Calculations on Ge2Sn7C3 (space group Cm) with r²SCAN+rVV10 (remark: doubtful: it includes the strain energy of another functional's geometry) yield an E_form of 0.58 eV per atom. Calculations on Zr4InSiC2 (space group P-6m2) with SevenNet-l3i5 (machine-learned potential) yield an E_form of -0.78 eV per atom. With r2SCAN, we obtain for Hf2Zr5C3N4 (space group R3m) an E_form of -1.65 eV per atom. With PBEsol, we obtain for Hg5Cu3 (space group P4/mmm) an E_form of 0.13 eV per atom. Calculations on MnFe2Cd (space group P4/mmm) with HSE06 yield an E_form of 0.19 eV per atom. With PBEsol, we obtain for HfV3Cd2C2 (space group P3m1) an E_form of -0.38 eV per atom. With r2SCAN, we obtain for YSc3O6 (space group R-3) an E_form of -3.78 eV per atom. Calculations on ZrAu2Al (space group Fm-3m) with r2SCAN yield an E_form of -0.59 eV per atom. Calculations on Ti5Mo (space group P6/mmm) with HSE06 (remark: doubtful: it includes the strain energy of another functional's geometry) yield an E_form of 0.08 eV per atom. Calculations on SrY4Ag5 (space group P4/mmm) with PET-OMat-S (machine-learned potential) yield an E_form of -0.33 eV per atom. Calculations on CuSiP2 (space group I-42d) with PBEsol yield an E_form of -0.14 eV per atom. Calculations on Sc4RhNi2Zn (space group R-3m) with LDA (remark: doubtful: it includes the strain energy of another functional's geometry) yield an E_form of -0.58 eV per atom. With MACE-MPA-0 (machine-learned potential), we obtain for Ca3HfRh8 (space group P3m1) an E_form of -0.47 eV per atom. With r²SCAN+rVV10+SOC, we obtain for Ge4H8N2S2 (space group C2/c) an E_form of 0.05 eV per atom. With PBEsol, we obtain for CsRbAg2SSe (space group Amm2) an E_form of -0.65 eV per atom. Calculations on CeCo2Al3 (space group P6/mmm) with LDA yield an E_form of -0.45 eV per atom. With rSCAN, we obtain for Ta2Ni3 (space group P4/nmm) (remark: doubtful: it includes the strain energy of another functional's geometry) an E_form of -0.28 eV per atom. With PBEsol, we obtain for VFe2Ni3 (space group P4/mmm) an E_form of -0.10 eV per atom. With LDA, we obtain for PuSi (space group Pm-3m) an E_form of -0.34 eV per atom. Calculations on PtCo4Al5 (space group P4/m) with PET-OMat-S (machine-learned potential) yield an E_form of -0.66 eV per atom. With MACE-MPA-0 (machine-learned potential), we obtain for Zr4Co (space group Ibam) an E_form of -0.11 eV per atom. With SevenNet-l3i5 (machine-learned potential), we obtain for Sn2Se3 (space group R-3m) (remark: doubtful: it includes the strain energy of another functional's geometry) an E_form of -0.34 eV per atom. With TM, we obtain for ordered GaSe0.75S0.25 (space group Cm) (Cm ordered phase, 44% dissimilar pairs) (remark: doubtful: it includes the strain energy of another functional's geometry) an E_form of -0.59 eV per atom. Calculations on Sn4Se3S (space group C2) with optB88-vdW (remark: doubtful: it includes the strain energy of another functional's geometry) yield an E_form of -0.35 eV per atom.